Calculated properties

Compound  Symmetry  Theory  Remark  Total Fermi surface area, summed over both spins [Å⁻²]  Average Fermi velocity [×10⁵ m/s]  Electronic density of states at the Fermi energy, N(EF) [states/(eV atom)]
C14 YOs2  P63/mmc  HSE06  not checked against measurements; the lattice has imaginary phonons at 295 K in one or more functionals; this method has a lower state, which isn't used  25.2  3.97  0.871